DFT results

compound  space group  system  theory  remark  E_vac − EF [eV]  expt.
orthorhombic Ta3MoCo2  Fmm2  (110)-oriented surface, 4.2 Å slab  r2SCAN meta-GGA  -  4.1  -
L12 Fe3Ni  Pm-3m  (111)-oriented surface, 6.0 Å slab  GGA-PBEsol  -  5.1  -
orthorhombic CoCuSi2  Pmn2_1  (010)-oriented surface, 15.5 Å slab  GGA-PBEsol  -  4.8  -
tetragonal SrSnP  P4/nmm  (100)-oriented surface, 4.3 Å slab  r2SCAN meta-GGA  -  3.4  -
monoclinic PtNiGeSi  P2_1/m  (010)-oriented surface, 3.6 Å slab  GGA-PBE  -  4.5  -
hexagonal RuNiSi  P-62m  (10-10)-oriented surface, 17.3 Å slab  r2SCAN meta-GGA  -  5.0  -
BiSbTe3  -  neutral Te antisite on the Bi site in a sheet, 20 atoms per supercell  DFT-LDA  doubtful  4.8  -
NiAs-type LaI  -  (11-20)-oriented surface, 9.9 Å slab  GGA-PBEsol  -  2.2  -
monoclinic Co3PdGe4  C2/m  (100)-oriented surface, 17.3 Å slab  GGA-PBE  -  4.6  -
monoclinic Nb5V2  C2/m  (100)-oriented surface, 4.6 Å slab  r2SCAN meta-GGA  -  3.7  -
YGa2  P6/mmm  (11-20) surface, 12.7 Å film  optB88-vdW  -  4.2  -
tetragonal CrFeNiCu  P4mm  (110)-oriented surface, 5.2 Å slab  GGA-PBE  doubtful  4.5  -
hexagonal Ta2ZrN3  P-62m  (10-10)-oriented surface, 4.6 Å slab  optB88-vdW  -  5.2  -
orthorhombic Ti2Mo2CN  Imm2  (100)-oriented surface, 4.2 Å slab  r2SCAN meta-GGA  -  3.8  -
face-centered cubic Sn  -  (110)-oriented surface, 6.8 Å slab  GGA-PBE  -  4.0  Sn (phase not stated): work function 4.42 eV (polycrystal, not well substantiated, contact potential difference)
NbP  I41md  (110) surface, 7.0 Å film  DFT-LDA  -  4.2  -
α-AuSe  C2/m  isolated sheet, layer count 1  PBE+D3(BJ)  -  4.9  -
InAs  -  (110) film, about 13 Å thick, with N for the outermost As  PBE+D2  -  4.5  -
C  -  isolated sheet  GGA-PBE  -  4.2  -
tetragonal ordered Hf0.5Zr0.5C  P4/mmm  (110)-oriented surface, 4.6 Å slab  GGA-PBE  -  3.1  -
rhombohedral TiCrC2  R-3m  (11-20)-oriented surface, 4.4 Å slab  GGA-PBEsol  doubtful  4.4  -
rhombohedral ZrC  R3m  (11-20)-oriented surface, 9.9 Å slab  GGA-PBE  -  2.9  ZrC (Fm-3m): work function 3.8 eV
SrHfSe6  -  neutral Se vacancy (4-fold site) in a sheet, 32-atom cell  r2SCAN meta-GGA  doubtful  5.0  -
delta′-Ti2N  I41/amd  (001) surface, 6.6 Å film  GGA-PBE  -  3.4  -
monoclinic Mg4Ni3  C2/m  (001)-oriented surface, 16.0 Å slab  GGA-PBEsol  -  3.9  -
cubic SrSi2  P4_332  (001)-oriented surface, 8.2 Å slab  r2SCAN meta-GGA  -  3.6  -
B19 TiPd  -  (100)-oriented surface, 11.5 Å slab  GGA-PBE  -  4.1  -
rhombohedral HoScSb2  R-3m  (11-20)-oriented surface, 4.2 Å slab  GGA-PBEsol  -  4.5  -
orthorhombic WP2  -  (010)-oriented surface, 11.2 Å slab  rev-vdW-DF2  -  5.1  -
CdGeSe3  R3m  sheet, 2 layers  GGA-PBE  doubtful  6.2  -
1T-TiSe2  -  isolated sheet, 4L  PBE+D3(BJ)  -  5.3  -
rhombohedral CoNiSi4  R-3m  (11-20)-oriented surface, 9.4 Å slab  GGA-PBEsol  -  5.0  -